CaPb2Br6 (space group C2/m) by rVV10 -> cell volume per atom 33.9 Å^3/atom
NiFeLaSi2 (space group No. 119) by DFT-r2SCAN -> cell volume per atom 16.2 Å^3/atom
Ca3MgO4 (space group No. 215) by AM05 -> cell volume per atom 16.0 Å^3/atom
Sn2GaCd (space group No. 123) by optPBE-vdW -> cell volume per atom 25.3 Å^3/atom
Ga2Zn2LuSr (space group No. 164) by DFT (LDA) -> cell volume per atom 20.3 Å^3/atom
SrBaPF (space group No. 129) by PET-MAD-S 1.6 (machine-learned potential) -> cell volume per atom 27.7 Å^3/atom
wurtzite SiGe (space group P63mc), at 2 GPa by DFT-HSE06 -> cell volume per atom 20.9 Å^3/atom
scheelite WSrO4 by PET-MAD-S 1.6 (machine-learned potential) -> cell volume per atom 14.6 Å^3/atom